Calculated properties

| Crystal | Space group | Method | Remark | Calculated band gap [eV] |
|---|---|---|---|---|
| VFe<sub>2</sub>Pt<sub>2</sub> | #12 | DFT (r2SCAN) | doubtful | 0.00 |
| Cd<sub>3</sub>Se<sub>2</sub>Te | #157 | revM06 | - | 2.72 |